Computed values

HfGa2 intermetallic (space group Cmmm), (100) face, 7.9 Å thick film by r2SCAN-L → work function 4.22 eV
kotulskite (PdTe) by DFT (r2SCAN) → density of states within about 0.2 eV of the Fermi level 0.517 states/eV per atom, mean Fermi velocity 5.781 10⁵ m/s
CoAg4Al3 (space group R3m), neutral Ag vacancy (site 4 of 4), 32-atom cell by DFT-PBEsol → density of states within about 0.4 eV of the Fermi level 0.451 states/eV per atom, spin polarisation near the Fermi level -13.14 %, net spin moment of the cell 2.084 μB, largest spin moment on one atom 0.555 μB
YNbO4 (yttrium niobium oxide) (space group P2/c), Zr_{Nb} center, 1-in-4 replacement by DFT (LDA) → net spin moment of the cell 0.945 μB, largest spin moment on one atom 0.118 μB
Ir3CuAl4 intermetallic (space group P4/mmm), V_{Ir} (q = 0) center (site 1 of 2), calculated in a cell of 32 atoms by SOGGA → density of states within about 0.4 eV of the Fermi level 0.245 states/eV per atom
Gd3Ni3Al2Ga intermetallic (space group Amm2) by DFT-PBEsol → volume 17.7 Å³/atom
Ba2Ca2MnCoN4 (space group Cm) by PET-OMat-S (machine-learned potential) → volume 19.9 Å³/atom
NbReS2Te2 (space group Imm2) by DFT (r2SCAN) → lattice constant a 7.064 Å, lattice constant b 7.620 Å, lattice constant c 10.36 Å
WCo3Al2 (space group P4/mmm), (110) surface, 7.7 Å film by hybrid DFT (HSE06) → computed band gap 0.00 eV
Rb2Sr4Bi2O9F (space group Pmmm), middle pair by TPSSh (remark: doubtful: it includes the strain energy of another functional's geometry) → interaction energy of the pair (negative for attraction) 0.368 eV
SnGe2Se6 (space group C2/c) by DFT (r2SCAN) → electron effective mass 0.31 m_e
Ta6WMo5 intermetallic (space group Immm), Sc_{Ta} center (next to 7 Mo and 1 W), doped with 8.33% scandium by DFT (r2SCAN) → density of states within about 0.4 eV of the Fermi level 0.865 states/eV per atom